Computed values

At the DFT (PBEsol) level, rhombohedral NiZrO₃ in R3̄ shows a bulk modulus of 175 GPa.
According to r2SCAN meta-GGA, B2PSb in R3m has a lowest optical phonon at the zone centre (negative if imaginary) of 86.30 cm⁻¹, a mean lattice thermal conductivity at 300 K of 110.7 W/(m K), a lattice thermal conductivity across the c axis at 300 K of 142.8 W/(m K) and a mean lattice thermal conductivity at 300 K with a single isotope of each element of 131.3 W/(m K).
According to DFT (PBEsol), trigonal Zr₆CN₅ in P3̄m1 has an energy of formation of -1.8 eV per atom.
At the SCAN0 level, Al4P3As in Amm2 (-4.5% biaxial strain in the (010) plane, other dimensions held) shows a theoretical smallest direct gap of 2.431 eV.
At the PET-OMat-S (machine-learned potential) level, monoclinic CsRbAu₂Te₂Se₄ in C2 shows a volume of 35 Å³ per atom.
At the HSE06 hybrid DFT level, orthorhombic Sr₂NiO₃ in Immm shows a net moment of 0.0 μB per atom.
According to PBEsol+SOC, trigonal barium silicide in P3̄m1 (at 2 gigapascals) has a density of states within about 0.2 eV of the Fermi level of 0.352 states/eV per atom.
According to SCAN, Al3As2Sb in I-4m2 (-4.5% biaxial strain in the (001) plane, other dimensions held) has a theoretical smallest direct gap of 1.576 eV.